At the DFT-LDA level, the Ti-Bi compound TiBi in P6_3/mmc (initial symmetry P63/mmc) (remark: doubtful: it includes the strain energy of another functional's geometry) shows an energy relative to the CsCl type structure of -98.51 meV/atom.

According to MACE-MPA-0 (machine-learned potential), L10 NiFe in P4/mmm has an energy relative to the CsCl type structure of -112.9 meV/atom.

According to PBEsol+D3(BJ), AgSn in R-3m (remark: doubtful: it includes the strain energy of another functional's geometry) has an energy relative to the CsCl type structure of -62.70 meV/atom.

At the SevenNet-0 (machine-learned potential) level, the V-Ni compound VNi in R-3m shows an energy relative to the CsCl type structure of -32.33 meV/atom.